DFT results

A Hf atom (in C6H18HfN3; bonded to 3 N, and to 3 O of the surface) of reacted Hf(NMe2)4 (split into C6H18HfN3 (on O and Ti) and C2H6N (on Ti)) on TiO₂(110) (rutile, clean surface) (adsorbed at an areal density of 0.87/nm²) was studied in r2SCAN on r2SCAN+rVV10 geometries (remark: other products may be lower), where its atoms-in-molecules (AIM) charge on Hf in the ground state equals 2.52 e, its final-state Bader charge of Hf, including the core-hole charge equals 2.58 e and its number of electrons gained by the adsorbate on core-hole formation from Bader analysis, which overestimates the charge transfer equals 0.43.
an additional Rh atom in organosilicate glass (SiCOH) containing one CH3 group for every three Si (q = +1, cell-to-cell mean) was studied in DFT (r2SCAN) (remark: the glass is a bond-switching model), where its Bader charge on the rhodium (Rh) atom at the migration transition state equals 0.73 e, its net spin moment at the migration saddle point equals 2 μ_B, its nearest-neighbour distance of Rh at the migration saddle point equals 2.22 Å and its saddle-point strain energy of the amorphous network during migration equals 0.49 eV.
The reaction Ti-O + HCl → Ti-Cl + H-O of one molecule with one Ti-O bond in a-SrTiO₃ (for cleavage of an individual 1.79 Å Ti–O bond chosen for a low-lying transition state, target Ti bearing 5 O, departing O shared by 2 Ti and 1 Sr at 106° and 157° to that bond) was studied in r2SCAN on r2SCAN+rVV10 geometries (remark: the same calculation in r2SCAN+rVV10 missed its lab check on reaction energies; a learned potential made the glass; other bonds change too; the search is unsure in glasses with a metal; the molecule falls apart with no barrier; the attacked bond doesn't fully break), where its ΔE_r with respect to the isolated gas molecule and the empty glass host (exothermic if < 0) equals -0.56 eV.
the reaction of HF with Zn(OH)(TeH)(H₂O)₂ in water to give ZnF(OH)(H₂O)₂ and TeH₂ (1 molar in pure water, molecules treated as undissociated, explicit solvent omitted) was studied in ωB97M-V/C-PCM//B3LYP-D4 (remark: checked against only a few measurements), where its Gibbs free energy change for the reaction at 25 °C equals 23.8 kJ/mol.
Within harmonic transition-state theory on rev-vdW-DF2, bond scission in Co(CH₂CHCH₂)(CO)₃* to give Co(CO)₃* and CH₂CHCH₂* on Si-terminated CoSi₂(111) with a pre-existing Co adlayer of 6.1 atoms per nm² (1.49 nm² surface supercell) (remark: this method missed its lab check on clean surfaces' barriers; a bond is so stretched that an adsorbate may be little more than its pieces; the barrier may be far too high, as the path may not begin at the reactant's lowest pose; a lower path, on which other bonds change too, may exist; only an estimate, as no saddle converged; may be too fast, as any rise to the separated fragments isn't counted) is found to have a 200 °C forward rate constant, log10(k/s⁻¹) of 1.6, a 300 °C forward rate constant, log10(k/s⁻¹) of 3.4 and a 400 °C forward rate constant, log10(k/s⁻¹) of 4.7.
an isolated Li atom on suspended single-layer h-BN containing a V_B, strained 4% biaxially in tension (activated state for permeation through the membrane) was studied in r2SCAN+rVV10, where its magnitude of z relative to the sheet midplane equals 0.00 Å, its q_Bader(Li) equals 0.87 e, its Hirshfeld moment on Li equals 0.07 μ_B, its net spin magnetization equals 2 μ_B, its minimum Li–N distance equals 1.81 Å and its distortion energy of the sheet equals 0.13 eV.
Within HISS, an O vacancy with added NH near the interface of amorphous SiO2 on amorphous InGaZnO4 (6.4 Å into the amorphous InGaZnO4 from interface 1) (remark: one site in one model; a nearby site is lower; a lower state of another sort isn't counted; a lower structure may be missing; the passivant doesn't stay bonded at the defect; includes a wider rearrangement of the stack; an unsure charge correction; not checked against measurements) is found to have a passivation reaction energy (negative if exothermic) exchanging atoms with N₂ molecules and H₂ molecules, Fermi level at mid-gap of amorphous InGaZnO₄ of -0.80 eV and an E_pass for NH₃ passivation with H₂ evolution, negative if exothermic, E_F = midgap of amorphous InGaZnO₄ of 0.43 eV.
Gd(Mg) in ordered Mg₀.₂₅Zn₀.₇₅Se [P4̄3m] (ordered alloy, chemical potentials referenced to the elemental phases) was studied in hybrid DFT (HSE06) (remark: the guest's 4f shell is frozen; not checked against measurements), where its defect formation energy at mid-gap equals -0.82 eV, its energetically most favorable charge state, Fermi level halfway between VBM and CBM equals 1 e and its E_f(q = +1, E_F = E_VBM) equals -2.14 eV.
The N(O)–Sn(In) complex in bixbyite In₂O₃ [Ia3̄] (most favourable atomic arrangement for each defect charge) was studied in DD-r2SCAN (remark: the supercell may bias an open shell's anisotropy; not checked against measurements), where its lowest of the three principal elastic dipole components, charge +1, Fermi level pinned to the VBM (positive = lattice dilation) equals -1.2 eV, its middle of the three eigenvalues of the elastic dipole P, charge state q = +1, Fermi level pinned at the VBM, P > 0 for expansion equals 0.3 eV and its largest principal elastic dipole component, q = +1, Fermi level referenced to and set at the VBM (positive sign for lattice dilation) equals 2.3 eV.
Within DFT (r2SCAN), Ta-for-Al substitution at the Σ5 (310)[001] symmetric tilt grain boundary in RhAl of CsCl type (Al substitutional site, 1.9 Å off the boundary plane, 1 solute/0.84 nm²) (remark: not checked against measurements) is found to have an impurity segregation energy with respect to a substitutional lattice site in bulk RhAl (negative if bound) of -0.94 eV.
Within HSE06-D3(BJ)//r2SCAN+rVV10, the reaction Cl* + H* → HCl(g) (recombinative desorption) at the two atoms of the upper terrace's last dimer (Ge-Cl and Ge-H) on (001)-oriented silicon with an otherwise bare 2×1 surface and rebonded SB step edges (surface cell area 4.73 nm²) (remark: r2SCAN+rVV10 missed its lab check on barriers; a structure isn't fully relaxed; the saddle may be that of another motion; the steps were kept buckled, though a level form with spins is lower in some methods) is found to have an activation energy E_a of 1.81 eV, a backward barrier from the adsorbed products of 0.09 eV and an overall reaction barrier, maximum energy rise from any state to a subsequent state, including product desorption of 1.89 eV.
Within ωB97M-V/SMD//B3LYP-D4 with no outer waters, the aqueous conversion of [Cd(C6H5O2)(H2O)4]⁺ (distorted octahedral, singlet, ligand bound by 1 phenolic O and 1 phenolic OH, protonated at coordinated phenolic O) to [Cd(C6H5O2)(H2O)5]⁺ (octahedral, singlet, ligand bound by 1 phenolic O, protonated at phenolic O) (balanced by liquid water; ligand, in any protonation state: catecholate) (remark: not checked against measurements) is found to have a standard free energy change ΔG° at 25 °C of 5.6 kJ/mol.